{"formula": "Co4GeSc5", "sg": "No. 123", "xc": "LDA", "remark": "doubtful", "volume per atom [Å3/atom]": 14.7}
{"formula": "ordered Al0.25Ga0.75Sb0.5As0.5", "sg": "No. 160", "xc": "LDA", "volume per atom [Å3/atom]": 25.3}